Computed values

Ag (Fm-3m), vacancy-trapped nitrogen, N in 5-fold Ag coordination / DFT-r2SCAN / minimum N-Ag distance: 2.17 Å / distance from N to the nearest ideal Ag lattice site (vacant): 1.90 Å